First-principles data

| Crystal | Space group | System | Method | Remark | Result |
|---|---|---|---|---|---|
| HfZrO4 | Pc | Sr on Hf's site next to Ti on Hf's site, an ordered alloy | PBE0 | the host may rearrange around Sr_Hf–Ti_Hf(0) | binding energy E_b for (Sr_Hf-Ti_Hf)^× formed from Sr_Hf^× + Ti_Hf^× (positive means attraction) 0.72 eV |
| wurtzite OZn | P63mc, no. 186 | complex formed by a Na atom occupying a Zn lattice site and a vacancy on the Zn sublattice (Na_Zn–V_Zn) | HSE06 hybrid DFT | the host may rearrange around Na_Zn–v_Zn(0); shallow levels aren't counted | highest stable q 0 e |